Computed values

| Compound | Symmetry | Theory | Result |
|---|---|---|---|
| AuCu2In | I-4m2 | r2SCAN | resistivity times mean free path, ρλ (in the basal plane) 8.812 10⁻¹⁶ Ω m²; resistivity times mean free path, ρλ (along c) 8.899 10⁻¹⁶ Ω m² |
| Ti4IrAu | P4/mmm, #123 | PBEsol | resistivity times mean free path, ρλ (in the basal plane) 13.71 10⁻¹⁶ Ω m²; resistivity times mean free path, ρλ (along c) 25.97 10⁻¹⁶ Ω m²; Poisson's ratio (Hill average) 0.310; longitudinal speed of sound in a polycrystal 5.106 km/s; transverse speed of sound in a polycrystal 2.681 km/s; elastic Debye temperature 355.9 K |